* Mg6Se5S (C2/m): r²SCAN with HSE06 band edges p type limit above valence band -0.02 eV, n type limit below conduction band -0.18 eV
* monoclinic palladium diphosphide (C2/c): r²SCAN with HSE06 band edges p type limit above valence band -1.15 eV, n type limit below conduction band -1.01 eV